crystal & symmetry & case & theory & lattice parameter a [Å] & cell parameter along the b axis [Å] & c-axis length [Å] & crystallographic density D_x [g/cm³] & nearest-neighbor distance averaged over all atoms [Å] & d_min(Al–first shell) [Å] \\
\hline
NiPtCoAl & #47 & +1% uniaxial strain parallel to [001] & GGA-PBEsol & 3.600 & 3.656 & 3.741 & 11.45 & 2.566 & 2.566 \\